Calculated properties

[ωB97M-V//ωB97X-D3(BJ)] gaseous Cr(CO)5⁺, doublet, cation of: pentacarbonylchromium (remark: a ground state's spin is unsure): electronic spin-state splitting E_quartet − E_doublet = -0.03 eV
[PBE0-D3(BJ)//ωB97X-D3(BJ)] gaseous CrCl4⁺, doublet, cation of: chromium tetrachloride: electronic spin-state splitting E_quartet − E_doublet = 0.64 eV
[B2GP-PLYP-D3(BJ)//ωB97X-D3(BJ)] gaseous W(O)H2⁻, doublet, anion of: dihydridooxotungsten (remark: a ground state's spin is unsure): electronic spin-state splitting E_quartet − E_doublet = 0.20 eV
[PBE0-D3(BJ)//ωB97X-D3(BJ)] gaseous MoCp(CO)(NO)⁺, doublet, cation of: carbonyl(cyclopentadienyl)(nitrosyl)molybdenum: electronic spin-state splitting E_quartet − E_doublet = 0.52 eV
[PBE0-D3(BJ)//ωB97X-D3(BJ)] gaseous NiCl2(SMe2)⁺, doublet, cation of: dichloro(dimethyl sulfide)nickel (remark: a ground state's spin is unsure): electronic spin-state splitting E_quartet − E_doublet = 0.25 eV
[PBE0-D3(BJ)//ωB97X-D3(BJ)] gaseous Zr(MeCp)(OMe)⁻, doublet, anion of: methoxo(methylcyclopentadienyl)zirconium (remark: a ground state's spin is unsure): electronic spin-state splitting E_quartet − E_doublet = -0.03 eV
[ωB97M-V//ωB97X-D3(BJ)] gaseous Ru(EtCp)Et⁻, doublet, anion of: ethyl(ethylcyclopentadienyl)ruthenium: electronic spin-state splitting E_quartet − E_doublet = 0.57 eV
[B2GP-PLYP-D3(BJ)//ωB97X-D3(BJ)] gaseous Hf(NH3)⁺, doublet, cation of: amminehafnium (remark: spin-contaminated): electronic spin-state splitting E_quartet − E_doublet = 0.47 eV
[ωB97M-V//ωB97X-D3(BJ)] gaseous BiI⁻, doublet, anion of: bismuth monoiodide (remark: a ground state's spin is unsure): electronic spin-state splitting E_quartet − E_doublet = 0.17 eV
[ωB97M-V//ωB97X-D3(BJ)] gaseous RuO2I2⁻, doublet, anion of: diiododioxoruthenium: electronic spin-state splitting E_quartet − E_doublet = 0.30 eV
[ωB97M-V//ωB97X-D3(BJ)] gaseous Zr(OiPr), name: isopropoxozirconium: electronic spin-state splitting E_quartet − E_doublet = 0.41 eV
[ωB97M-V//ωB97X-D3(BJ)] gaseous MoBr2(CO)2⁺, doublet, cation of: dibromodicarbonylmolybdenum: electronic spin-state splitting E_quartet − E_doublet = 0.29 eV